Simulation summary

| crystal | system | method | distortion energy of the surface on adsorption [eV] | ΔE_def of the adsorbate [eV] | interaction energy of the deformed adsorbate and surface [eV] | nonlocal dispersion contribution to the adsorption energy [eV] |
|---|---|---|---|---|---|---|
| dichloro(tetramethylethylenediamine)cobalt adsorbed on α-cristobalite SiO2(101) with 4.9 single silanols per nm² | molecular adsorbate, areal density 0.61 nm⁻² | r²SCAN+rVV10 | 0.48 | 0.17 | -1.94 | -0.44 |